Calculated properties

According to SG4, CuPt-ordered Ga2AsSb in R3m has a density of states within about 0.2 eV of the Fermi level of 0.029 states/eV per atom.
At the WC level, BaCaCd₂Ag₂ in P3̄m1 (lattice parameters set to BaCaAu₂Ag₂ values) shows a density of states within about 0.2 eV of the Fermi level of 0.599 states/eV per atom.
At the GAM level, La₄Pt in P2/m shows a density of states within about 0.2 eV of the Fermi level of 2.331 states/eV per atom.
According to PBEsol, BaCdIn₃ in I4̄m2 (+1% axial strain in the [100] direction) has a density of states within about 0.2 eV of the Fermi level of 0.345 states/eV per atom, an energy relative to the unstrained cell of 0.485 meV/atom and a uniaxial stress, positive in tension of 0.393 GPa.
At the r2SCAN-L level, CaScNi₂Al₄ in Amm2 (lattice parameters set to YScNi₂Al₄ values) shows a density of states within about 0.2 eV of the Fermi level of 0.506 states/eV per atom.
At the LDA (VWN) level, CrIr₃ in Pm3̄m (-0.75% equibiaxial strain in (110)) shows a density of states within about 0.2 eV of the Fermi level of 0.746 states/eV per atom, a mean Fermi velocity of 5.422 10⁵ m/s, a spin polarisation near the Fermi level of 38.82 % and a largest spin moment on one atom of 1.458 μB.
According to r2SCAN, Pd₃Se₂ in R32 (at 10 gigapascals) has a density of states within about 0.2 eV of the Fermi level of 0.331 states/eV per atom.
According to r2SCAN-L, Ag₄Cu₂Ga in I4/mmm has a density of states within about 0.2 eV of the Fermi level of 0.272 states/eV per atom.